## Mg3Mo2Al18 (space group Fd-3m)
r²SCAN results
rms displacement along one axis at 298 K (Mg): 0.113 Å
rms displacement along one axis at 298 K (Mo): 0.058 Å
rms displacement along one axis at 298 K (Al): 0.088 Å

## monoclinic cesium lithium iodide (Cs2Li3I5) (space group No. 12)
r2SCAN+rVV10 results
rms displacement along one axis at 298 K (Cs): 0.184 Å
rms displacement along one axis at 298 K (Li): 0.225 Å
rms displacement along one axis at 298 K (I): 0.184 Å

## orthorhombic RbSF5 (space group No. 62)
r²SCAN results
rms displacement along one axis at 298 K (Rb): 0.196 Å
rms displacement along one axis at 298 K (S): 0.171 Å
rms displacement along one axis at 298 K (F): 0.217 Å

## monoclinic strontium silver oxide (SrAgO2) (space group No. 12)
r²SCAN results
rms displacement along one axis at 298 K (Ag): 0.099 Å
rms displacement along one axis at 298 K (Sr): 0.090 Å
rms displacement along one axis at 298 K (O): 0.099 Å

## β-hafnium molybdate (space group No. 15)
r²SCAN results
rms displacement along one axis at 298 K (Hf): 0.063 Å
rms displacement along one axis at 298 K (Mo): 0.077 Å
rms displacement along one axis at 298 K (O): 0.103 Å

## rock-salt manganous oxide (space group No. 225)
r2SCAN+U results
rms displacement along one axis at 298 K (Mn): 0.077 Å
rms displacement along one axis at 298 K (O): 0.080 Å

## orthorhombic potassium zinc telluride (K2ZnTe2) (space group No. 72)
r2SCAN+rVV10 results
rms displacement along one axis at 298 K (K): 0.165 Å
rms displacement along one axis at 298 K (Zn): 0.139 Å
rms displacement along one axis at 298 K (Te): 0.141 Å

## SrGaH5 (space group Pnma)
r²SCAN results
rms displacement along one axis at 298 K (Sr): 0.118 Å
rms displacement along one axis at 298 K (Ga): 0.122 Å
rms displacement along one axis at 298 K (H): 0.199 Å

## monoclinic manganese titanium telluride (Mn2TiTe6) (space group No. 12)
r2SCAN+rVV10 results
rms displacement along one axis at 298 K (Mn): 0.120 Å
rms displacement along one axis at 298 K (Ti): 0.149 Å
rms displacement along one axis at 298 K (Te): 0.124 Å

## monoclinic CuInTeS (space group No. 9)
r2SCAN+rVV10 results
rms displacement along one axis at 298 K (Cu): 0.132 Å
rms displacement along one axis at 298 K (In): 0.114 Å
rms displacement along one axis at 298 K (Te): 0.106 Å
rms displacement along one axis at 298 K (S): 0.106 Å

## trigonal lithium cerium bromide (Li2CeBr6) (space group No. 162)
r2SCAN+rVV10 results
rms displacement along one axis at 298 K (Li): 0.202 Å
rms displacement along one axis at 298 K (Ce): 0.133 Å
rms displacement along one axis at 298 K (Br): 0.155 Å

## tetragonal indium tin selenide (In2SnSe) (space group No. 122)
r2SCAN+rVV10 results
rms displacement along one axis at 298 K (In): 0.141 Å
rms displacement along one axis at 298 K (Sn): 0.136 Å
rms displacement along one axis at 298 K (Se): 0.123 Å

## cubic cadmium zinc sulfide (CdZn3S4) (space group No. 215)
r²SCAN results
rms displacement along one axis at 298 K (Cd): 0.114 Å
rms displacement along one axis at 298 K (Zn): 0.108 Å
rms displacement along one axis at 298 K (S): 0.096 Å

## monoclinic rubidium hafnium bromide (RbHf2Br9) (space group No. 13)
r2SCAN+rVV10 results
rms displacement along one axis at 298 K (Rb): 0.233 Å
rms displacement along one axis at 298 K (Hf): 0.135 Å
rms displacement along one axis at 298 K (Br): 0.167 Å

## Y3CuSiS7 (space group P63)
r²SCAN results
rms displacement along one axis at 298 K (Y): 0.087 Å
rms displacement along one axis at 298 K (Cu): 0.104 Å
rms displacement along one axis at 298 K (Si): 0.079 Å
rms displacement along one axis at 298 K (S): 0.086 Å

## Sr2MgPtO6 (space group R-3)
r²SCAN results
rms displacement along one axis at 298 K (Sr): 0.091 Å
rms displacement along one axis at 298 K (Mg): 0.071 Å
rms displacement along one axis at 298 K (Pt): 0.056 Å
rms displacement along one axis at 298 K (O): 0.103 Å